| crystal | space group | case | theory | result |
|---|---|---|---|---|
| CuCdMn2O6 | C2/m | temperature: 300 | Boltzmann equation in r²SCAN+U | r2SCAN+U average phonon linewidth-to-frequency ratio at 300 K 1.3 %; off-diagonal share of the phonon thermal conductivity at 300 K in an r2SCAN+U BTE calculation 2.85 % |
| CaMo₂O₄ | #227 | - | Boltzmann equation in r²SCAN+U | r2SCAN+U average phonon linewidth-to-frequency ratio at 300 K 0.8 % |
| NiAsO₃ | #162 | temperature: 300 | Boltzmann equation in r²SCAN+U | r2SCAN+U average phonon linewidth-to-frequency ratio at 300 K 1.4 % |
| Ba₂GdCu₃O₆ | #123 | - | Boltzmann equation in r²SCAN+U | r2SCAN+U average phonon linewidth-to-frequency ratio at 300 K 3.2 % |
| wolframite-type manganese(II) molybdate | - | - | Boltzmann equation in r²SCAN+U | r2SCAN+U average phonon linewidth-to-frequency ratio at 300 K 2.4 % |
| Fe₂Ti₂O₇ | #2 | temperature: 300 | Boltzmann equation in r²SCAN+U | r2SCAN+U average phonon linewidth-to-frequency ratio at 300 K 2.4 %; off-diagonal share of the phonon thermal conductivity at 300 K in an r2SCAN+U BTE calculation 14.00 % |
| ZnNiGe2O6 | R3 | temperature: 300 | Boltzmann equation in r²SCAN+U | r2SCAN+U average phonon linewidth-to-frequency ratio at 300 K 1.5 % |
| pyrochlore Lu₂V₂O₇ | - | - | Boltzmann equation in r²SCAN+U | r2SCAN+U average phonon linewidth-to-frequency ratio at 300 K 13.3 % |